Simulation summary

According to DFT (LDA), the scandium indium gallium oxide ScIn2GaO6 (space group R3, #146) has an alloy formation enthalpy from the R3 parent compounds ScIn3O6 and ScGa3O6 of 12.03 meV per atom.